First-principles data

formula, symmetry, experimental value, method, remark, formation energy from the elements [eV/atom]
CrFeCoNi, Pmm2, -, DFT (PBEsol), -, 0.01
TaNbCN, "R3m, No. 160", -, DFT (PBE), doubtful: it includes the strain energy of another functional's geometry, -0.83
Ta4AlTe4Se4, F-43m, -, MACE-MPA-0 (machine-learned potential), -, -0.63
Cd2SeTe, "P-4m2, No. 115", -, DFT (PBE), -, -0.53
rock-salt tantalum carbide, "Fm-3m, No. 225", formation enthalpy -143.6 kJ/mol (298 K), r2SCAN meta-GGA, -, -0.74
Pb3ZrTi2O9, "P4mm, No. 99", -, DFT-LDA, doubtful: it includes the strain energy of another functional's geometry, -2.68
orthorhombic BeSiN2, Pna21, -, DFT (PBEsol), doubtful: it includes the strain energy of another functional's geometry, -1.37
wurtzite beryllium telluride, -, -, DFT (PBE), -, -0.36